Calculated properties

Q: What does hybrid DFT (HSE06) give for Ba$_{3}$HfTi$_{2}$O$_{9}$ (space group #38) (-1.5% isotropic strain within the (010) plane)?
A: The theoretical band gap E$_{g}$ is 4.0 eV.

Q: What does DFT (PBEsol) give for Ag$_{2}$GeSSe$_{2}$ (space group #36) (+2.4% biaxial strain parallel to (001), zero out-of-plane strain)?
A: The theoretical band gap E$_{g}$ is 0.0 eV.